crystal, space group, case, functional, typical d_NN(Ti–Ti) [Å], typical nearest-neighbor distance from Ti to Zr [Å], typical nearest-neighbor distance from Ti to N [Å], typical d_NN(Zr–Zr) [Å], typical nearest-neighbor distance from Zr to N [Å], typical d_NN(N–N) [Å]
ZrN, Fm-3m, "titanium atoms randomly occupying zirconium lattice sites, concentration 24% on the zirconium sublattice, 12.0 per 100 sites overall", PBEsol, 3.09, 3.11, 2.15, 3.14, 2.22, 3.08